Computed values

[DFT-r2SCAN] Sc2BC2 [I4/mmm]: formation energy per atom = -0.70 eV per atom
[optB86b-vdW] verbeekite (palladium diselenide): formation energy per atom = -0.29 eV per atom
[DFT-r2SCAN] InGeO3 [P-31m]: formation energy per atom = -1.73 eV per atom
[DFT-r2SCAN] KHg3 [Pm-3m]: formation energy per atom = -0.22 eV per atom; vs experiment: KHg3 (phase not stated): formation enthalpy -20 kcal/mol (298 K)
[DFT-r2SCAN] Ti3MoRe [R3m]: formation energy per atom = -0.27 eV per atom
[DFT-PBEsol] Zn2Pd2Sr [I4/mmm]: formation energy per atom = -0.50 eV per atom
[DFT-r2SCAN] Hf3Ba5Sb2O15 [C2/m]: formation energy per atom = -3.07 eV per atom
[r2SCAN+rVV10] titanium trisulfide (TiS3) [P21/m]: formation energy per atom = -1.16 eV per atom